{"formula": "Rb3Na2Gd5O10", "sg": "P-1", "xc": "DFT (r2SCAN)", "formation energy per atom [eV/atom]": -2.85}
{"formula": "NaCaGaN2", "sg": "P2/m", "xc": "r²SCAN+rVV10", "formation energy per atom [eV/atom]": -0.62}
{"formula": "ZrEuP2", "sg": "R-3m", "xc": "DFT (r2SCAN)", "formation energy per atom [eV/atom]": -1.56}
{"formula": "BiTlO2", "sg": "C2/c", "xc": "r²SCAN+rVV10", "formation energy per atom [eV/atom]": -1.08}
{"formula": "CoFe3YB", "sg": "P6/mmm", "xc": "DFT (r2SCAN)", "formation energy per atom [eV/atom]": -0.17}
{"formula": "CoNa2RbO2", "sg": "I4/mmm", "xc": "DFT (r2SCAN)", "formation energy per atom [eV/atom]": -1.24}
{"formula": "InKSe2", "sg": "I4/mcm", "xc": "DFT (PBE)", "formation energy per atom [eV/atom]": -0.90}
{"formula": "HgAg2SiTe4", "sg": "Pmn21", "xc": "r²SCAN+rVV10", "formation energy per atom [eV/atom]": -0.10}